{"compound": "Li4O8Pt3", "space_group": "R-3m", "method": "DFT (r2SCAN)", "average Li Bader charge [e]": 0.90, "average Pt Bader charge [e]": 1.58, "average O Bader charge [e]": -1.04}
{"compound": "C12H12CdN10O2", "space_group": "P21/c", "method": "r2SCAN+rVV10", "average Cd Bader charge [e]": 1.35, "average C Bader charge [e]": 0.35, "average O Bader charge [e]": -1.27, "average N Bader charge [e]": -0.63, "average H Bader charge [e]": 0.27}
{"compound": "Ge3PdY3", "space_group": "C2/m", "method": "DFT (r2SCAN)", "average Y Bader charge [e]": 1.60, "average Pd Bader charge [e]": -0.97, "average Ge Bader charge [e]": -1.28}
{"compound": "BaF4Pd", "space_group": "Fddd", "method": "DFT (r2SCAN)", "average Ba Bader charge [e]": 1.74, "average Pd Bader charge [e]": 1.15, "average F Bader charge [e]": -0.72}
{"compound": "Mg3ScZn4", "space_group": "I4/mmm", "method": "DFT (r2SCAN)", "average Sc Bader charge [e]": 1.39, "average Mg Bader charge [e]": 1.54, "average Zn Bader charge [e]": -1.50}
{"compound": "CFe3Mo3", "space_group": "Fd-3m", "method": "DFT (r2SCAN)", "average Mo Bader charge [e]": 0.65, "average Fe Bader charge [e]": -0.12, "average C Bader charge [e]": -1.60}
{"compound": "AlCo3Hf2", "space_group": "P63/mmc", "method": "DFT (r2SCAN)", "average Hf Bader charge [e]": 1.38, "average Co Bader charge [e]": -1.42, "average Al Bader charge [e]": 1.48}
{"compound": "ErGe2Ni", "space_group": "Immm", "method": "DFT (r2SCAN)", "average Er Bader charge [e]": 1.61, "average Ni Bader charge [e]": -0.57, "average Ge Bader charge [e]": -0.52}
{"compound": "AtMnO6Rb", "space_group": "P312", "method": "DFT (r2SCAN)", "average Rb Bader charge [e]": 0.91, "average Mn Bader charge [e]": 1.98, "average At Bader charge [e]": 3.23, "average O Bader charge [e]": -1.02}
{"compound": "GeRh3V2", "space_group": "Cmmm", "method": "DFT (r2SCAN)", "average V Bader charge [e]": 1.11, "average Rh Bader charge [e]": -0.83, "average Ge Bader charge [e]": 0.25}
{"compound": "Fe2Ni3", "space_group": "C2/m", "method": "DFT (r2SCAN)", "average Fe Bader charge [e]": 0.37, "average Ni Bader charge [e]": -0.25}
{"compound": "Co3NiSi8", "space_group": "Pm-3m", "method": "DFT (r2SCAN)", "average Co Bader charge [e]": -1.13, "average Ni Bader charge [e]": -1.12, "average Si Bader charge [e]": 0.56}